Calculated properties

| crystal | space group | system | functional | result |
|---|---|---|---|---|
| TaNb2C3 | P-3m1 | Nb-site Pb, 1 of 8 replaced | r2SCAN meta-GGA | N(E) within ~0.4 eV of EF 0.335 states/eV per atom |
| GeSi2C2Sn | P3m1 | C-site N (next to 4 Si), 1 of 8 replaced | DFT (PBEsol) | N(E) within ~0.4 eV of EF 0.126 states/eV per atom |
| B4Ge | Cm | - | DFT (PBEsol) | N(E) within ~0.4 eV of EF 0.100 states/eV per atom |
| tungsten hemiboride | I4/mcm | W-site Mo, 1 of 16 replaced | DFT (PBEsol) | N(E) within ~0.4 eV of EF 0.549 states/eV per atom |
| Ge5C | P-62m | neutral C-on-Ge antisite (next to 1 C), 36-atom cell | rev-vdW-DF2 | N(E) within ~0.4 eV of EF 0.118 states/eV per atom |
| Mo3ReS8 | Pmm2 | - | r²SCAN+rVV10 | N(E) within ~0.4 eV of EF 0.229 states/eV per atom |
| GeGaSbTe4 | - | In substituting for Ge in a sheet, 1 in 4 | DFT (PBE) | N(E) within ~0.4 eV of EF 0.373 states/eV per atom |
| Pd2PtCo3O6 | C2/m | - | DFT (PBEsol) | N(E) within ~0.4 eV of EF 0.297 states/eV per atom; formation energy referenced to the R-3m phases of PdCoO2 and PtCoO2 2.225 meV atom⁻¹ |
| Nb2CAs MAX phase | P63/mmc | neutral C vacancy, supercell size: 32 atoms | DFT (PBEsol) | N(E) within ~0.4 eV of EF 0.357 states/eV per atom |
| IrWO5 | Amm2 | - | r2SCAN meta-GGA | N(E) within ~0.4 eV of EF 0.250 states/eV per atom |
| Pt2SSe3 | P3m1 | Sb substituting for Se (site 3 of 3), 16.7% Sb | LDA (VWN) | N(E) within ~0.4 eV of EF 0.284 states/eV per atom |
| Ru2Al3 | I4/mmm | Al-site Cd (next to 9 Al and 5 Ru), 1 of 27 replaced | r²SCAN+D3(BJ) | N(E) within ~0.4 eV of EF 0.301 states/eV per atom |